Q: What does r²SCAN give for the 119Sn Mössbauer parameters of La8Al2Sn in Immm?
A: The δIS (Sn, rel. to CaSnO3 or SnO2) is 1.83 mm/s, the Mössbauer quadrupole splitting of tin is 0.68 mm/s, the principal EFG component Vzz at the Sn site is -8.14 ×10²¹ V/m² and the asymmetry parameter of the electric field gradient at Sn is 0.19.